{"compound": "Y₄InGa", "space_group": "P2₁/m", "method": "r²SCAN", "volume per atom [Å³/atom]": 28.0}